First-principles data

We ran RPBE//rev-vdW-DF2 on dissociation of adsorbed SiHF3 into adsorbed SiF3 and an adsorbed H atom on Si-terminated MnP-type RhSi(011) (axes b < a < c) (remark: the saddle is mainly another motion than the bond's breaking; the reactant is unbound in this method, so this means little) and found that its activation barrier from the adsorbed reactant is 0.19 eV. We ran RPBE//rev-vdW-DF2 on the reaction Ir(EtCp)(cod)* → Ir(cyclo[C(CHCH3)CHCHCHCH])(cod)* + H* on Ir(111) precovered with 5.6 NH per nm² (1.61 nm² cell, cod: 1,5-cyclooctadiene) (remark: the layer has a lower arrangement that the search missed; the layer rearranges into a lower form than its reference; the search may have missed a lower arrangement of the layer; the reactant is unbound in this method, so this means little) and found that its activation barrier from the adsorbed reactant is 1.57 eV. When the formation of H* and N* from NH* on the Si-terminated PtSi(011) slab (bulk lattice parameters b < a < c) is calculated with optB88-vdW//rev-vdW-DF2 (remark: the same calculation in rev-vdW-DF2 missed its lab check; the surface itself rearranges), the activation barrier from the adsorbed reactant is 1.87 eV. When the elementary step Ru(C6H6)* + * → Ru* + C6H6* on Ru(10-11) is calculated with optB88-vdW//rev-vdW-DF2 (remark: the same calculation in rev-vdW-DF2 missed its lab check; an earlier saddle may be higher), the activation barrier from the adsorbed reactant is 0.12 eV. When the reaction Si2H6* → 2 SiH3* on Si-terminated tetragonal MoSi2(112) precovered with 16.9 Si per nm² (1.24 nm² of surface per periodic cell) is calculated with r2SCAN+rVV10//rev-vdW-DF2 (remark: the same calculation in rev-vdW-DF2 missed its lab check on clean surfaces' barriers; the surface itself rearranges; the layer rearranges into a lower form than its reference; the layer has a lower arrangement that the search missed; counts from the reactant's rearranged layer), the activation barrier from the adsorbed reactant is 0.87 eV and the reverse activation barrier from the separately adsorbed products is 2.52 eV. When CH3CH(CH3)NCH* → CH3C(CH3)NCH* + H* on Ni/Si-terminated NiSi(111) is calculated with rev-vdW-DF2 (remark: this method missed its lab check), the activation barrier from the adsorbed reactant is 1.01 eV. We ran optB88-vdW//rev-vdW-DF2 on decomposition of adsorbed Al(CH3)3 to adsorbed Al(CH3)2 and adsorbed CH3 on Al-terminated θ-CuAl2(001) (remark: the same calculation in rev-vdW-DF2 missed its lab check) and found that its activation barrier from the adsorbed reactant is 0.23 eV and its energy of the transition state relative to the gas-phase reactant is -0.80 eV. When CHCCHCHCO(ads) → CCHCHCO(ads) + CH(ads) on Mo(110) is calculated with rev-vdW-DF2 (remark: this method missed its lab check), the activation barrier from the adsorbed reactant is 0.82 eV. When the reaction Mo(CH3NCH2)(N(CH3)2)3* → Mo(N(CH3)2)3* + CH3NCH2* on Mo/N-terminated β-Mo2N(001) is calculated with optB88-vdW//rev-vdW-DF2 (remark: the same calculation in rev-vdW-DF2 missed its lab check), the activation barrier from the adsorbed reactant is 0.48 eV. We ran optB88-vdW//rev-vdW-DF2 on the reaction Al(CH3CH(CH2)CH3)Cl* → AlCl* + CH3CH(CH2)CH3* on Al/Ni-terminated NiAl(110) (remark: the same calculation in rev-vdW-DF2 missed its lab check) and found that its activation barrier from the adsorbed reactant is 0.75 eV. We ran r2SCAN+rVV10//rev-vdW-DF2 on the surface reaction CH3C_ads → CH3_ads + C_ads at the Si-terminated (111) surface of NiSi2 (remark: the same calculation in rev-vdW-DF2 missed its lab check; a stray imaginary mode, so a lower structure may lie near) and found that its activation barrier from the adsorbed reactant is 2.36 eV. We ran optB88-vdW//rev-vdW-DF2 on the reaction SiOCH(CH2N(CH3)2)(CH3)* → dmap* + Si* on Ni(111) (dmap: 1-dimethylamino-2-propoxide) (remark: the same calculation in rev-vdW-DF2 missed its lab check) and found that its activation barrier from the adsorbed reactant is 1.08 eV. We ran optB88-vdW//rev-vdW-DF2 on Al–Cl scission in adsorbed Al(N(CH3)2)3Cl yielding surface-bound Al(N(CH3)2)3 and Cl fragments on Al/Co-terminated CoAl(110) (remark: the same calculation in rev-vdW-DF2 missed its lab check) and found that its activation barrier from the adsorbed reactant is 0.54 eV. When H2O* → OH* + H* on the Si-terminated Mo5Si3(110) surface is calculated with r2SCAN+rVV10//rev-vdW-DF2 (remark: the same calculation in rev-vdW-DF2 missed its lab check), the activation barrier from the adsorbed reactant is 0.60 eV and the energy of the transition state relative to the gas-phase reactant is 0.05 eV. We ran rev-vdW-DF2 on the reaction Ti(CH3)2* → Ti(CH3)* + CH3* on Al-terminated Al3Ti(110) (remark: this method missed its lab check) and found that its activation barrier from the adsorbed reactant is 1.04 eV. We ran RPBE//rev-vdW-DF2 on CHCHCHCHCH* → CHCHCHCHC* + H* on W(110) and found that its activation barrier from the adsorbed reactant is 0.33 eV. When the reaction Rh(acac)(cod)* → Rh(cyclo[CH2CH2CHCHCH2CHCHCH])(acac)* + H* on Rh(111) precovered with 1.3 acac per nm² (1.57 nm² cell, acac: acetylacetonate, cod: 1,5-cyclooctadiene) is calculated with r2SCAN+rVV10//rev-vdW-DF2 (remark: the same calculation in rev-vdW-DF2 missed its lab check on clean surfaces' barriers; the slab's lower magnetic state isn't used), the activation barrier from the adsorbed reactant is 0.76 eV and the energy of the transition state less that on the clean surface, both relative to the gas is 0.38 eV. We ran r2SCAN+rVV10//rev-vdW-DF2 on the reaction SiClI2* → SiI2* + Cl* on Si-terminated C54-TiSi2(111) (remark: the same calculation in rev-vdW-DF2 missed its lab check) and found that its activation barrier from the adsorbed reactant is 0.27 eV. We ran RPBE//rev-vdW-DF2 on the fragmentation Ta(HF)(NH)(a) → Ta(NH)(a) + HF(a) on (10-11)-oriented ε-TaN with nitrogen termination (remark: the barrier may be far too high, as the path may not begin at the reactant's lowest pose; only an estimate, as no saddle converged; a reactant or product has no intact minimum; further bonds break past the saddle) and found that its activation barrier from the adsorbed reactant is 0.46 eV. We ran r2SCAN+rVV10//rev-vdW-DF2 on the reaction CpH* → (Cp)* + H* on Al/Rh-terminated RhAl(110) (remark: the same calculation in rev-vdW-DF2 missed its lab check) and found that its activation barrier from the adsorbed reactant is 0.95 eV and its energy of the transition state relative to the gas-phase reactant is -0.98 eV. When HCO* → CO* + H* on Al/Sc-terminated Al3Sc(111) is calculated with r2SCAN+rVV10//rev-vdW-DF2 (remark: the same calculation in rev-vdW-DF2 missed its lab check), the activation barrier from the adsorbed reactant is 1.01 eV. When the reaction (CH3)3CNH* → (CH3)3CN* + H* on Si-terminated TaSi2(10-12) is calculated with rev-vdW-DF2 (remark: this method missed its lab check), the activation barrier from the adsorbed reactant is 1.16 eV. We ran rev-vdW-DF2 on the reaction Co(EtCp)* → Co(cyclo[C(CHCH3)CHCHCHCH])* + H* on Si-terminated CoSi2(111) (remark: this method missed its lab check) and found that its activation barrier from the adsorbed reactant is 1.04 eV. We ran RPBE//rev-vdW-DF2 on the reaction Ta(N(CH3)2)5* → Ta(CH3NCH2)(N(CH3)2)4* + H* on Al-terminated Al3Ta(110) (remark: the barrier may be too low, as DFT didn't follow the whole path; the reactant is unbound in this method, so this means little) and found that its activation barrier from the adsorbed reactant is 1.16 eV. When CH3C(N)CHO* → CH3C(N)CO* + H* on Cu(111) is calculated with optB88-vdW//rev-vdW-DF2 (remark: the same calculation in rev-vdW-DF2 missed its lab check), the activation barrier from the adsorbed reactant is 1.12 eV. We ran r2SCAN+rVV10//rev-vdW-DF2 on the reaction AlH(Me-amd)* → AlH* + Me-amd* on Al-terminated RuAl(100) (Me-amd: N,N'-dimethylacetamidinate) (remark: the same calculation in rev-vdW-DF2 missed its lab check) and found that its activation barrier from the adsorbed reactant is 0.33 eV. When the reaction CHNH* → CH* + NH* on Si-terminated tetragonal WSi2(112) is calculated with r2SCAN+rVV10//rev-vdW-DF2 (remark: the same calculation in rev-vdW-DF2 missed its lab check; the surface itself rearranges), the activation barrier from the adsorbed reactant is 0.83 eV. We ran RPBE//rev-vdW-DF2 on the reaction Ti(cyclo[CCHCHCHCHCH])* → Ti* + cyclo[CCHCHCHCHCH]* on Si-terminated TiSi(210) (axes b < c < a) and found that its activation barrier from the adsorbed reactant is 2.01 eV. We ran rev-vdW-DF2 on CH3NH(ads) → CH3(ads) + NH(ads) on Co(0001) (remark: this method missed its lab check) and found that its activation barrier from the adsorbed reactant is 1.14 eV.